Calculated properties

LDA predicts that Ga3AgPd4La2 (P-4m2) (remark: doubtful: the k-mesh, or the interpolation on it, may be too coarse) has a density of states within about 0.4 eV of the Fermi level of 0.574 states/eV per atom.

HSE06 gives the neutral point defect Si_{Co} in CoHfSi (P4/nmm) (24-atom supercell, elemental reference states) (remark: doubtful: it includes the strain energy of another functional's geometry) a formation energy of 0.78 eV.

PBEsol predicts that the point defect Br_{C} in nickel carbide (R-3c) (1 out of 8) has a substitution energy of 3.67 eV.

LDA predicts that the neutral point defect V_{Rh} in RhNb7 (R-3m) (32-atom simulation cell) has a density of states within about 0.4 eV of the Fermi level of 1.005 states/eV per atom.

PBEsol gives RuSc6P2 (P31m) a density of states within about 0.4 eV of the Fermi level of 1.027 states/eV per atom.

HISS predicts that Fe substituting for Rh in TiIr6Rh (Fm-3m) (1 in 4) has a density of states within about 0.4 eV of the Fermi level of 0.501 states/eV per atom, a spin polarisation near the Fermi level of -13.61 % and a largest spin moment on one atom of 3.709 μB.

PBEsol gives Fe2RhRuP4 (Pm) a density of states within about 0.4 eV of the Fermi level of 0.503 states/eV per atom, a spin polarisation near the Fermi level of 1.69 %, a shear modulus (Hill average) of 114.1 GPa, a Young's modulus (Hill average) of 293.5 GPa, a largest spin moment on one atom of 0.149 μB and a Poisson's ratio (Hill average) of 0.286.

r²SCAN+rVV10 predicts that Se substituting for Br (site 1 of 2) in Li2BrI (Cm) (1 in 12) (remark: doubtful: it includes the strain energy of another functional's geometry) has a substitution energy of 2.95 eV.

WC gives a (101)-oriented AgNiZr4 surface (P4/mcc) (8.2 Å thick film) (remark: doubtful: it includes the strain energy of another functional's geometry) a surface energy of 1.88 J/m².

r2SCAN predicts that a (11-20)-oriented Fe4Mn3 surface (R3m) (6.1 Å thick film) (remark: not the ground state) has a work function of 3.73 eV.

HSE06 gives a (001)-oriented AlVF5 surface (Immm) (7.6 Å thick film) a net magnetic moment of 0.43 μB per atom.

HSEsol predicts that a (11-20)-oriented Zr3HfSb2P2 surface (P3m1) (9.5 Å thick film) has a work function of 4.09 eV.

r2SCAN gives Ge substituting for Au in Au (Fm-3m) (1 in 27) (remark: doubtful) a substitution energy of 0.45 eV.

HSE06 gives the (010) surface of In5As2Sb3 (Cm) (4.5 Å film) an ionization potential of 5.28 eV.

SG4 predicts that La2Ru2GeSi (P4mm) has a density of states within about 0.4 eV of the Fermi level of 0.703 states/eV per atom.

r2SCAN predicts that the neutral point defect Zn_{Ti} (next to 3 N) in ZnTi3CN (P-3m1) (48-atom supercell, elemental reference states) has a formation energy of 2.28 eV.